| formula | symmetry | case | method | remark | result |
|---|---|---|---|---|---|
| AgInTeSe (010) | Cc | terminated by Ag over InTeSe, from the bulk band edges | r²SCAN+rVV10 | - | electron affinity χ 4.92 eV |
| pyrochlore Nd₂Pt₂O₇ (331) | - | terminated by 2 O over NdPt (out of NdPt₃) and 2 O, from the bulk band edges | r2SCAN | 4f levels left out | electron affinity χ 3.83 eV |
| CdMoTeO₆ (cadmium telluromolybdate) | P4̄2₁m | - | r²SCAN+rVV10 | - | layer exfoliation energy 34.6 meV/Å²; energy per atom required to isolate a layer from the bulk 53 meV/atom; depth of the monolayer valence band maximum below the vacuum level 8.29 eV |
| Yb₄Mg₃H₁₄ (202̄1) | P6̄2m | terminated by H (out of 5 H) over H, from the bulk band edges | r2SCAN | - | VBM depth below vacuum 2.77 eV |
| CaZn₂As₂ (101̄2) | P3̄m1 | terminated by a half layer of Ca over Zn | r2SCAN | - | isotropic surface stress f (tensile positive) 0.2 N/m |
| Al₄GeO₈ | C2/m | H interstitial | HSE06 | - | (+1/-1) charge transition level above the VBM 4.50 eV; (+1/-1) charge transition level below the CBM 1.44 eV |
| YbCu₄Cd | F4̄3m | - | r2SCAN | - | closest Cu–Cu contact distance 2.51 Å; nearest-neighbour bond length d(Cu–Cd) 2.95 Å; nearest-neighbour bond length d(Yb–Cu) 2.96 Å |
| Hf₂GaC (0001) | R3̄m | terminated by Hf over C | r2SCAN | - | work function 4.70 eV |